- lanthanum interstitial in amorphous SrTiO$_{3}$, +3 charge state, average over supercells: DFT-r2SCAN (remark: a learned potential made the glass) q$_{Bader}$(La) at the migration saddle 2.08 e, total magnetic moment at the transition state of migration 0.0 μB, nearest-neighbor distance of La at the transition state of migration 2.18 Å, elastic strain energy of the glass network at the migration transition state 7.46 eV
- lanthanum interstitial in amorphous ZrSiO$_{4}$, charge state +2, averaged over the lowest-energy site in each cell: DFT-r2SCAN (remark: a learned potential made the glass; charge or spin leaves the guest in some cells) Bader charge on the La atom 2.31 e, N↑ − N↓ 1 μB